Simulation summary

zinc oxide, complex of a Cu substitutional on Zn and a N substitutional on O, charge +2, spin 1, about Cs symmetry, nucleus: Cu with 2 O at 1.85 Å and 1 N at 1.87 Å, part of the defect, 1.87 Å from the atom with the most spin by DD-PBE0 on HSE06 geometries (remark: transition-metal guests' couplings missed their lab check; the orbital term is left out, and may be large) -> axial ⁶³Cu hyperfine coupling b (A∥ = a + 2b) -109 MHz